First-principles data

DFT (r2SCAN) gives F3Ir2O2 (C2/c) a bulk elastic modulus of 144 GPa.
r²SCAN+rVV10 predicts that C12H14CaN4O8 (C2/c) has a ΔEf of -0.40 eV atom⁻¹.
DFT (r2SCAN) gives AgInSc (P-62m) a R(450 nm) of 45 %, a R(550 nm) of 53 %, a R(633 nm) of 54 % and a R(650 nm) of 55 %.
DFT (r2SCAN) gives Ag3Se6SnY2 (C2/m) an Ag 4d partial density of states at the Fermi level per eV per Ag atom of 0.061, an Y 4d partial density of states at the Fermi level per eV per Y atom of 0.11, a Sn 5s partial density of states at the Fermi level per eV per Sn atom of 0.49, a Sn 5p partial density of states at the Fermi level per eV per Sn atom of 0.037 and a Se 4p partial density of states at the Fermi level per eV per Se atom of 0.20.
r²SCAN+rVV10 predicts that Ag2Se4Tl2U (C2/m) has a mh* along b of 0.78 m₀, a hole effective mass at 22 degrees from the direction perpendicular to the ab plane of 12 m₀ and an effective mass of holes at an angle of 2° to [10−1] of 25 m₀.
DFT (r2SCAN) predicts that Ac2H2TeS (P-3m1) has an E_above_hull of 7 meV atom⁻¹, an energy of cohesion of 4.48 eV atom⁻¹, a mass density of 7.45 g/cm3 and a ΔHf (incl. SOC) of -1.654 eV atom⁻¹.
DFT (r2SCAN) predicts that CeH4Ru (Cmcm) has an average Bader charge of Ce of 1.79 e, an average Bader charge of Ru of -0.03 e and an average Bader charge of H of -0.44 e.
DFT (r2SCAN) predicts that TaCuZn (I4mm) has a R(450 nm) of 42 %, a R(550 nm) of 41 %, a R(633 nm) of 50 % and a R(650 nm) of 52 %.